## MgNi [Pm-3m, no. 221]
r2SCAN meta-GGA results
shear modulus: 52 GPa
E-modulus: 132 GPa